BeAl2SnAs4 in I-42m | r2SCAN+rVV10 | mean atomic volume: 22.4 Å3/atom
Rb8H3S in R-3m | r2SCAN+rVV10 | mean atomic volume: 46.9 Å3/atom
Rb2Ti2O5 in Cmce | r²SCAN | mean atomic volume: 21.5 Å3/atom
Sr5Ti4TaN10 in P4/n | r²SCAN | mean atomic volume: 14.8 Å3/atom